Simulation summary

Task: estimate the r2SCAN with HSE06 band edges result for a Ca<sub>3</sub>Fe/HfO<sub>2</sub> stack (remark: a learned potential made the glass; doubtful).
Answer: hole Schottky barrier 4.549 eV

Task: estimate the r2SCAN with HSE06 band edges result for a Zn<sub>3</sub>Mo/ZrO<sub>2</sub> stack (remark: a learned potential made the glass; doubtful).
Answer: hole Schottky barrier 4.011 eV

Q: What does r2SCAN with HSE06 band edges give for a Ta<sub>3</sub>Co/HfO<sub>2</sub> stack (remark: a learned potential made the glass; doubtful)?
A: The hole Schottky barrier is 4.097 eV.

Task: estimate the r2SCAN with HSE06 band edges result for crystalline Cu3Ru on amorphous Al2O3 with 2 O/nm² between them (remark: a learned potential made the glass; doubtful).
Answer: hole Schottky barrier 2.903 eV